First-principles data

According to r²SCAN, Li<sub>3</sub>(CN<sub>2</sub>)(N<sub>3</sub>) [No. 8] has a formation energy of -0.47 eV atom⁻¹. At the r²SCAN level, LaMnOsO<sub>6</sub> [No. 149] shows a maximum atomic magnetic moment μ<sub>max</sub> of 2.42 μ_B and a magnetization of 0.00 T.